Computed values

Within DFT-PBEsol, the band of the Si-Cl stretch of Cl bonded to Si (mixed with the motion of the slab's own bonds; one mode per cell) at the reacting site after the step BCl3(g) → BCl2* + Cl* (at the two atoms of one dimer (bare Si and bare Si)) on H/Si(001)-(2×1) (fully covered apart from the reacting sites) (lateral cell size 2.4 nm²) (remark: not checked against measurements; the product may have lower forms) is found to have an IR intensity per cell from the dynamic dipole normal to the surface of 17 km/mol.
Within DFT-PBEsol, the band of the O-H stretch of weakly hydrogen-bonded OH bonded to Si (the higher in wavenumber of 2 such; one mode per cell) at the reacting site after the step Hf-O-H* + ZrCl4 → Hf-O-ZrCl3* + HCl (earlier: HfCl4 binds at O-H and loses Cl as HCl, then H2O replaces the grafted group's Cl with OH, releasing HCl (three times)) on OH-terminated α-cristobalite SiO$_{2}$(101) with 4.9 single Si-OH groups per nm² (lateral cell size 1.6 nm²) (remark: not checked against measurements; the product may have lower forms) is found to have an IR intensity per cell from the dynamic dipole normal to the surface of 220 km/mol.